Calculated properties

Calculations on a C vacancy near the interface of SiO2 on the polar faces of 4H-SiC (3.1 Å into the 4H-SiC from interface 2, the C face, (000-1), of 4H-SiC against SiO2, at a site bonded to 4 Si) with TASK (remark: one site in one model; involves a charge that breaks a bond of the interface's own; the same calculation in HSE06 missed its lab check) yield a thermodynamic transition level ε(-1/-2) relative to the 4H-SiC valence band maximum of 2.53 eV. With HSE, we obtain for a near-interface carbon interstitial in Al2O3/4H-SiC(0001) (4.4 Å into the amorphous Al2O3 from interface 2, the C face, (000-1), of 4H-SiC against Al2O3, bonded to 1 Al + 2 O at charge +2, bonded to 3 Al + 1 O at charge -2) (remark: one site in one model; includes a wider rearrangement of the stack; this method missed its lab check) a thermodynamic transition level ε(+2/0) relative to the 4H-SiC valence band maximum of 1.51 eV, a (+2/0) level below E_C of 4H-SiC of 1.63 eV, a (+2/0) charge transition level above the VBM of amorphous Al2O3 of 3.55 eV, a trap depth below the conduction band of amorphous Al2O3, +2/0 transition of 1.89 eV, a thermodynamic transition level ε(0/-1) relative to the 4H-SiC valence band maximum of 1.85 eV and a (0/-1) level below E_C of 4H-SiC of 1.29 eV.